First-principles data

According to HSEsol, Cs2HgAs2 (Pbcn) has a formation energy of -0.4 eV per atom. According to r2SCAN+rVV10, C$_3$Cl$_2$TaTi$_3$ (P3m1) has a formation energy of -1.3 eV per atom. According to r2SCAN meta-GGA, AgAs$_2$O$_6$ (C2/c) has a formation energy of -1.1 eV per atom. At the r2SCAN meta-GGA level, monoclinic Rb2KInF6 shows a formation energy of -3.0 eV per atom. According to r2SCAN meta-GGA, Li$_8$Sr (Fm-3m) has a formation energy of 0.1 eV per atom. According to r2SCAN meta-GGA, GeLi$_2$O$_3$ (C2/m) has a formation energy of -2.1 eV per atom. At the r2SCAN+U level, BeMn$_3$O$_4$ (P-43m) shows a formation energy of -2.2 eV per atom. At the r2SCAN meta-GGA level, F$_8$GePd (C2) shows a formation energy of -1.9 eV per atom.